Calculated properties

## Sn<sub>2</sub>PdCoTe<sub>2</sub> (No. 14)
DFT-r2SCAN results
net magnetization: 0.0 μB/atom

## Cu<sub>2</sub>O (No. 141)
DFT-r2SCAN results
net magnetization: 0.0 μB/atom

## Sr10Ca2Al14O32Te (I-4)
DFT-r2SCAN results
net magnetization: 0.0 μB/atom

## CuNi<sub>3</sub>C (No. 221)
DFT-r2SCAN results
net magnetization: 0.2 μB/atom

## GaInCuAgSe<sub>4</sub> (No. 82)
r²SCAN+rVV10 results
net magnetization: 0.0 μB/atom

## CuGd<sub>3</sub>O<sub>6</sub> (No. 2)
r²SCAN+U results
net magnetization: 0.0 μB/atom

## CaThAs<sub>2</sub>O<sub>8</sub> (No. 119)
DFT-r2SCAN results
net magnetization: 0.0 μB/atom

## Zn16In2O19 (Immm)
DFT-r2SCAN results
net magnetization: 0.0 μB/atom

## TiHfCa<sub>2</sub>O<sub>6</sub> (No. 146)
r²SCAN+U results
net magnetization: 0.0 μB/atom

## Cs2Pr6MgBr20 (Fm-3m)
r²SCAN+rVV10 results
remark: 4f moments left out
net magnetization: 0.0 μB/atom

## AlZr (No. 194)
DFT-r2SCAN results
net magnetization: 0.0 μB/atom

## Sn<sub>2</sub>Zn<sub>2</sub>Sb<sub>3</sub>As (No. 5)
r²SCAN+rVV10 results
net magnetization: 0.0 μB/atom